Calculated properties

| Crystal | Space group | Case | Functional | Remark | Result | observed |
|---|---|---|---|---|---|---|
| hexagonal Ga$_2$S$_3$ | - | calculated at 300 K | DFT-r2SCAN | - | 50% quantile of the κ$_L$-weighted phonon frequency distribution 40 cm^-1; 90% quantile of the κ$_L$-weighted phonon frequency distribution 73 cm^-1 | - |
| hexagonal PdBi | P6$_3$/mmc | - | DFT-r2SCAN | - | electron–phonon mass-enhancement parameter λ 0.46; Σλ_ν/λ for the three lowest phonon branches (ν = 1–3) 51 %; superconducting transition temperature 0.36 K; superconducting Tc from anisotropic theory 0.40 K; Tc (McMillan) 0.41 K; Allen–Dynes T$_c$ 0.42 K | PdBi (α (monoclinic), P21): superconducting temperature 3.8 K (single crystal, resistivity) |
| monoclinic MnAl$_2$Se$_2$S$_2$ | C2 | - | r2SCAN and HSE06 | signs depend on the cell's orientation | piezoelectric stress coefficient e$_{14}$ -0.01 C/m²; piezoelectric stress coefficient e$_{16}$ -0.12 C/m²; piezoelectric stress coefficient e$_{21}$ -0.23 C/m²; piezoelectric stress coefficient e$_{22}$ 0.03 C/m²; piezoelectric stress coefficient e$_{23}$ 0.15 C/m²; piezoelectric stress coefficient e$_{25}$ -0.04 C/m² | - |
| orthorhombic Sr$_2$ScAlO$_5$ | Cmc2$_1$ | calculated at 600 K | DFT-r2SCAN | - | 50% quantile of the κ$_L$-weighted phonon frequency distribution 78 cm^-1; 90% quantile of the κ$_L$-weighted phonon frequency distribution 390 cm^-1 | - |